cubic HfRh (Pm-3m) by r²SCAN0 → Rh spin moment 0.91 μ_B
Rh2Si (Pnma) by MS2 → Rh spin moment 0.00 μ_B
cubic HoRh (Pm-3m) by revPBE+D3 (remark: 4f moments left out) → Rh spin moment 0.00 μ_B
tetragonal Heusler Rh₂FeSn by vdW-DF2 → Rh spin moment 0.43 μ_B, Fe spin moment 3.13 μ_B
Heusler Rh₂MnSn by BEEF-vdW → Rh spin moment 0.00 μ_B, Mn spin moment 3.90 μ_B
CsCl-type YRh by PBE+D3 → Rh spin moment 0.00 μ_B
pyrite-type rhodium diselenide by revPBE → Rh spin moment 0.00 μ_B